First-principles data

With PET-OMat-S (machine-learned potential), we obtain for hexagonal intermetallic SrNi2Zn3 [P6/mmm] a volume of 17 Å³/atom.
With DFT-r2SCAN, we obtain for orthorhombic intermetallic VW [Imma] a volume of 15 Å³/atom.